Relaxed structures from a DFT study of CH3CH2CHCH2 adsorbed on Rh(100)

They can include metastable forms and reference structures, such as a clean host or a free molecule. Learned potentials proposed many of the starting structures, and made any amorphous part.

A slab (C4H8Rh80), relaxed in rev-vdW-DF2 with the first 48 atoms held:
92
Lattice="10.7803 0 0 0 10.7803 0 0 0 25" pbc="T T F"
Rh 0 0 6
Rh 2.695 0 6
Rh 5.39 0 6
Rh 8.085 0 6
Rh 0 2.695 6
Rh 2.695 2.695 6
Rh 5.39 2.695 6
Rh 8.085 2.695 6
Rh 0 5.39 6
Rh 2.695 5.39 6
Rh 5.39 5.39 6
Rh 8.085 5.39 6
Rh 0 8.085 6
Rh 2.695 8.085 6
Rh 5.39 8.085 6
Rh 8.085 8.085 6
Rh 1.347 1.347 7.906
Rh 4.043 1.347 7.906
Rh 6.738 1.347 7.906
Rh 9.433 1.347 7.906
Rh 1.347 4.043 7.906
Rh 4.043 4.043 7.906
Rh 6.738 4.043 7.906
Rh 9.433 4.043 7.906
Rh 1.347 6.738 7.906
Rh 4.043 6.738 7.906
Rh 6.738 6.738 7.906
Rh 9.433 6.738 7.906
Rh 1.347 9.433 7.906
Rh 4.043 9.433 7.906
Rh 6.738 9.433 7.906
Rh 9.433 9.433 7.906
Rh 0 0 9.811
Rh 2.695 0 9.811
Rh 5.39 0 9.811
Rh 8.085 0 9.811
Rh 0 2.695 9.811
Rh 2.695 2.695 9.811
Rh 5.39 2.695 9.811
Rh 8.085 2.695 9.811
Rh 0 5.39 9.811
Rh 2.695 5.39 9.811
Rh 5.39 5.39 9.811
Rh 8.085 5.39 9.811
Rh 0 8.085 9.811
Rh 2.695 8.085 9.811
Rh 5.39 8.085 9.811
Rh 8.085 8.085 9.811
Rh 1.347 1.344 11.731
Rh 4.038 1.346 11.739
Rh 6.745 1.349 11.737
Rh 9.436 1.347 11.728
Rh 1.346 4.042 11.729
Rh 4.046 4.04 11.743
Rh 6.736 4.042 11.744
Rh 9.43 4.043 11.732
Rh 1.344 6.737 11.726
Rh 4.044 6.737 11.734
Rh 6.736 6.737 11.736
Rh 9.433 6.736 11.728
Rh 1.351 9.433 11.731
Rh 4.046 9.434 11.747
Rh 6.735 9.433 11.743
Rh 9.432 9.431 11.729
Rh 2.679 2.706 13.548
Rh 2.683 8.071 13.548
Rh 8.099 10.774 13.55
Rh 5.388 0.024 13.615
Rh 0 2.694 13.555
Rh 5.383 2.667 13.607
Rh 8.099 2.699 13.551
Rh 0 5.388 13.556
Rh 2.693 5.393 13.554
Rh 5.389 5.394 13.561
Rh 8.086 5.394 13.557
Rh 5.394 8.075 13.564
Rh 8.09 8.082 13.555
Rh 10.778 8.086 13.555
Rh 2.674 10.776 13.576
Rh 10.775 10.778 13.554
C 5.344 1.98 15.623
C 5.311 0.519 15.693
H 3.19 10.771 15.708
H 4.52 8.577 15.771
H 6.269 0.064 15.998
H 6.28 2.446 15.967
H 4.448 2.488 16.015
C 4.111 10.641 16.348
C 4.302 9.169 16.686
H 3.401 8.739 17.146
H 3.863 0.425 17.268
H 5.149 9.029 17.375

A slab (C4H8Rh80), relaxed in rev-vdW-DF2 with the first 48 atoms held:
92
Lattice="10.7803 0 0 0 10.7803 0 0 0 25" pbc="T T F"
Rh 0 0 6
Rh 2.695 0 6
Rh 5.39 0 6
Rh 8.085 0 6
Rh 0 2.695 6
Rh 2.695 2.695 6
Rh 5.39 2.695 6
Rh 8.085 2.695 6
Rh 0 5.39 6
Rh 2.695 5.39 6
Rh 5.39 5.39 6
Rh 8.085 5.39 6
Rh 0 8.085 6
Rh 2.695 8.085 6
Rh 5.39 8.085 6
Rh 8.085 8.085 6
Rh 1.347 1.347 7.906
Rh 4.043 1.347 7.906
Rh 6.738 1.347 7.906
Rh 9.433 1.347 7.906
Rh 1.347 4.043 7.906
Rh 4.043 4.043 7.906
Rh 6.738 4.043 7.906
Rh 9.433 4.043 7.906
Rh 1.347 6.738 7.906
Rh 4.043 6.738 7.906
Rh 6.738 6.738 7.906
Rh 9.433 6.738 7.906
Rh 1.347 9.433 7.906
Rh 4.043 9.433 7.906
Rh 6.738 9.433 7.906
Rh 9.433 9.433 7.906
Rh 0 0 9.811
Rh 2.695 0 9.811
Rh 5.39 0 9.811
Rh 8.085 0 9.811
Rh 0 2.695 9.811
Rh 2.695 2.695 9.811
Rh 5.39 2.695 9.811
Rh 8.085 2.695 9.811
Rh 0 5.39 9.811
Rh 2.695 5.39 9.811
Rh 5.39 5.39 9.811
Rh 8.085 5.39 9.811
Rh 0 8.085 9.811
Rh 2.695 8.085 9.811
Rh 5.39 8.085 9.811
Rh 8.085 8.085 9.811
Rh 1.331 1.331 11.75
Rh 4.042 1.345 11.732
Rh 6.753 1.336 11.744
Rh 9.431 1.355 11.731
Rh 1.347 4.04 11.731
Rh 4.041 4.039 11.729
Rh 6.734 4.038 11.726
Rh 9.433 4.046 11.729
Rh 4.039 6.733 11.725
Rh 6.735 6.734 11.721
Rh 9.434 6.741 11.729
Rh 1.338 6.751 11.741
Rh 1.352 9.432 11.735
Rh 4.047 9.433 11.728
Rh 6.743 9.432 11.73
Rh 9.436 9.436 11.755
Rh 2.714 0.002 13.549
Rh 0.001 2.71 13.55
Rh 8.082 2.717 13.55
Rh 2.717 8.077 13.55
Rh 8.058 8.056 13.538
Rh 8.048 0.015 13.615
Rh 2.696 2.696 13.556
Rh 5.389 2.694 13.555
Rh -0.001 5.385 13.553
Rh 2.695 5.386 13.554
Rh 5.389 5.388 13.553
Rh 8.082 5.389 13.551
Rh 0.015 8.046 13.605
Rh 5.388 8.082 13.551
Rh 5.389 10.777 13.552
Rh 0.032 0.026 13.673
H 10.306 8.624 15.465
C 10.672 9.7 15.502
H 8.555 10.243 15.482
C 9.604 10.668 15.454
H 9.699 0.802 16.047
H 1.962 9.395 15.997
C 1.064 9.864 16.443
H 1.292 0.157 16.556
H 0.58 8.149 17.704
C 0.781 9.226 17.809
H 10.686 9.691 18.288
H 1.644 9.346 18.479

A slab (C4H8Rh80), relaxed in rev-vdW-DF2 with the first 48 atoms held:
92
Lattice="10.7803 0 0 0 10.7803 0 0 0 25" pbc="T T F"
Rh 0 0 6
Rh 2.695 0 6
Rh 5.39 0 6
Rh 8.085 0 6
Rh 0 2.695 6
Rh 2.695 2.695 6
Rh 5.39 2.695 6
Rh 8.085 2.695 6
Rh 0 5.39 6
Rh 2.695 5.39 6
Rh 5.39 5.39 6
Rh 8.085 5.39 6
Rh 0 8.085 6
Rh 2.695 8.085 6
Rh 5.39 8.085 6
Rh 8.085 8.085 6
Rh 1.347 1.347 7.906
Rh 4.043 1.347 7.906
Rh 6.738 1.347 7.906
Rh 9.433 1.347 7.906
Rh 1.347 4.043 7.906
Rh 4.043 4.043 7.906
Rh 6.738 4.043 7.906
Rh 9.433 4.043 7.906
Rh 1.347 6.738 7.906
Rh 4.043 6.738 7.906
Rh 6.738 6.738 7.906
Rh 9.433 6.738 7.906
Rh 1.347 9.433 7.906
Rh 4.043 9.433 7.906
Rh 6.738 9.433 7.906
Rh 9.433 9.433 7.906
Rh 0 0 9.811
Rh 2.695 0 9.811
Rh 5.39 0 9.811
Rh 8.085 0 9.811
Rh 0 2.695 9.811
Rh 2.695 2.695 9.811
Rh 5.39 2.695 9.811
Rh 8.085 2.695 9.811
Rh 0 5.39 9.811
Rh 2.695 5.39 9.811
Rh 5.39 5.39 9.811
Rh 8.085 5.39 9.811
Rh 0 8.085 9.811
Rh 2.695 8.085 9.811
Rh 5.39 8.085 9.811
Rh 8.085 8.085 9.811
Rh 1.347 1.35 11.725
Rh 4.043 1.341 11.733
Rh 6.729 1.335 11.739
Rh 9.432 1.351 11.725
Rh 1.346 4.042 11.726
Rh 4.042 4.042 11.732
Rh 6.734 4.045 11.735
Rh 9.431 4.042 11.727
Rh 1.35 6.736 11.726
Rh 4.051 6.746 11.748
Rh 6.726 6.748 11.75
Rh 9.427 6.736 11.727
Rh 1.35 9.43 11.728
Rh 6.743 9.433 11.742
Rh 9.435 9.432 11.726
Rh 4.048 9.431 11.752
Rh 2.672 0.008 13.547
Rh 8.113 0.008 13.543
Rh 5.388 2.692 13.548
Rh 2.68 5.381 13.549
Rh 10.777 8.085 13.55
Rh 0.003 -0.001 13.55
Rh 5.396 0.04 13.61
Rh -0.001 2.695 13.554
Rh 2.693 2.696 13.556
Rh 8.085 2.697 13.555
Rh 5.392 5.371 13.565
Rh 8.092 5.385 13.553
Rh 10.778 5.391 13.552
Rh 2.674 8.08 13.551
Rh 8.107 8.077 13.551
Rh 5.389 8.053 13.707
C 5.595 9.385 15.468
H 4.959 10.31 15.56
H 5.149 5.248 15.729
C 4.939 8.155 15.797
H 6.623 9.516 15.823
H 3.842 8.193 15.909
H 6.69 7.094 16.457
C 4.991 5.766 16.706
C 5.616 7.154 16.704
H 3.904 5.804 16.874
H 5.445 5.12 17.471
H 5.556 7.568 17.731

A slab (C4H8Rh80), relaxed in rev-vdW-DF2 with the first 48 atoms held:
92
Lattice="10.7803 0 0 0 10.7803 0 0 0 25" pbc="T T F"
Rh 0 0 6
Rh 2.695 0 6
Rh 5.39 0 6
Rh 8.085 0 6
Rh 0 2.695 6
Rh 2.695 2.695 6
Rh 5.39 2.695 6
Rh 8.085 2.695 6
Rh 0 5.39 6
Rh 2.695 5.39 6
Rh 5.39 5.39 6
Rh 8.085 5.39 6
Rh 0 8.085 6
Rh 2.695 8.085 6
Rh 5.39 8.085 6
Rh 8.085 8.085 6
Rh 1.347 1.347 7.906
Rh 4.043 1.347 7.906
Rh 6.738 1.347 7.906
Rh 9.433 1.347 7.906
Rh 1.347 4.043 7.906
Rh 4.043 4.043 7.906
Rh 6.738 4.043 7.906
Rh 9.433 4.043 7.906
Rh 1.347 6.738 7.906
Rh 4.043 6.738 7.906
Rh 6.738 6.738 7.906
Rh 9.433 6.738 7.906
Rh 1.347 9.433 7.906
Rh 4.043 9.433 7.906
Rh 6.738 9.433 7.906
Rh 9.433 9.433 7.906
Rh 0 0 9.811
Rh 2.695 0 9.811
Rh 5.39 0 9.811
Rh 8.085 0 9.811
Rh 0 2.695 9.811
Rh 2.695 2.695 9.811
Rh 5.39 2.695 9.811
Rh 8.085 2.695 9.811
Rh 0 5.39 9.811
Rh 2.695 5.39 9.811
Rh 5.39 5.39 9.811
Rh 8.085 5.39 9.811
Rh 0 8.085 9.811
Rh 2.695 8.085 9.811
Rh 5.39 8.085 9.811
Rh 8.085 8.085 9.811
Rh 1.345 1.343 11.72
Rh 9.429 1.344 11.725
Rh 4.044 1.353 11.729
Rh 6.727 1.364 11.742
Rh 1.351 4.045 11.729
Rh 6.743 4.043 11.737
Rh 9.435 4.043 11.728
Rh 1.357 6.732 11.737
Rh 4.041 6.739 11.739
Rh 6.72 6.72 11.749
Rh 9.428 6.737 11.73
Rh 1.347 9.426 11.728
Rh 4.043 9.436 11.729
Rh 6.736 9.433 11.73
Rh 9.431 9.432 11.728
Rh 4.047 4.046 11.755
Rh 2.669 2.67 13.538
Rh 8.109 2.69 13.547
Rh 5.401 8.103 13.543
Rh 2.692 0.004 13.55
Rh 0 2.693 13.55
Rh 5.404 2.651 13.62
Rh 2.66 5.392 13.588
Rh 8.1 5.393 13.55
Rh 10.775 5.39 13.552
Rh 2.686 8.11 13.563
Rh 8.086 8.087 13.554
Rh 10.772 8.084 13.553
Rh -0.001 10.778 13.553
Rh 5.388 10.777 13.552
Rh 8.085 10.779 13.554
Rh 5.398 5.431 13.691
C 5.378 4.168 15.433
H 4.957 3.11 15.473
H 3.335 4.852 15.558
C 4.397 5.21 15.596
H 3.405 7.905 15.682
H 6.321 4.248 15.984
H 5.572 6.821 16.418
C 4.603 6.326 16.601
C 3.477 7.349 16.649
H 2.502 6.874 16.832
H 3.652 8.105 17.428
H 4.686 5.848 17.598

A slab (C4H8Rh80), relaxed in rev-vdW-DF2 with the first 48 atoms held:
92
Lattice="10.7803 0 0 0 10.7803 0 0 0 25" pbc="T T F"
Rh 0 0 6
Rh 2.695 0 6
Rh 5.39 0 6
Rh 8.085 0 6
Rh 0 2.695 6
Rh 2.695 2.695 6
Rh 5.39 2.695 6
Rh 8.085 2.695 6
Rh 0 5.39 6
Rh 2.695 5.39 6
Rh 5.39 5.39 6
Rh 8.085 5.39 6
Rh 0 8.085 6
Rh 2.695 8.085 6
Rh 5.39 8.085 6
Rh 8.085 8.085 6
Rh 1.347 1.347 7.906
Rh 4.043 1.347 7.906
Rh 6.738 1.347 7.906
Rh 9.433 1.347 7.906
Rh 1.347 4.043 7.906
Rh 4.043 4.043 7.906
Rh 6.738 4.043 7.906
Rh 9.433 4.043 7.906
Rh 1.347 6.738 7.906
Rh 4.043 6.738 7.906
Rh 6.738 6.738 7.906
Rh 9.433 6.738 7.906
Rh 1.347 9.433 7.906
Rh 4.043 9.433 7.906
Rh 6.738 9.433 7.906
Rh 9.433 9.433 7.906
Rh 0 0 9.811
Rh 2.695 0 9.811
Rh 5.39 0 9.811
Rh 8.085 0 9.811
Rh 0 2.695 9.811
Rh 2.695 2.695 9.811
Rh 5.39 2.695 9.811
Rh 8.085 2.695 9.811
Rh 0 5.39 9.811
Rh 2.695 5.39 9.811
Rh 5.39 5.39 9.811
Rh 8.085 5.39 9.811
Rh 0 8.085 9.811
Rh 2.695 8.085 9.811
Rh 5.39 8.085 9.811
Rh 8.085 8.085 9.811
Rh 1.352 1.343 11.724
Rh 4.046 1.346 11.728
Rh 6.739 1.348 11.73
Rh 9.431 1.35 11.729
Rh 1.351 4.039 11.721
Rh 4.047 4.039 11.725
Rh 9.433 4.048 11.729
Rh 6.749 4.059 11.743
Rh 1.346 6.737 11.729
Rh 4.04 6.738 11.729
Rh 6.733 6.738 11.734
Rh 1.332 9.42 11.743
Rh 4.045 9.431 11.731
Rh 9.433 9.437 11.734
Rh 9.43 6.741 11.755
Rh 6.755 9.416 11.752
Rh 0.03 5.359 13.537
Rh 5.369 5.387 13.549
Rh 5.377 8.086 13.55
Rh 0.007 0.022 13.55
Rh 2.698 0 13.554
Rh 5.386 0.002 13.553
Rh 8.084 0.022 13.55
Rh 0.003 2.692 13.55
Rh 2.697 2.693 13.552
Rh 5.392 2.694 13.555
Rh 8.087 2.694 13.551
Rh 2.697 5.387 13.55
Rh 8.07 5.352 13.615
Rh 0.039 8.101 13.605
Rh 2.701 8.084 13.553
Rh 8.065 8.12 13.684
C 8.199 6.918 15.449
H 10.267 7.492 15.423
H 8.585 5.849 15.464
C 9.221 7.933 15.511
H 7.446 10.195 15.872
H 7.294 7.028 16.052
H 9.926 9.845 16.158
C 9.21 9.078 16.506
C 7.861 9.727 16.788
H 7.113 9.006 17.151
H 9.632 8.681 17.451
H 7.967 10.517 17.545
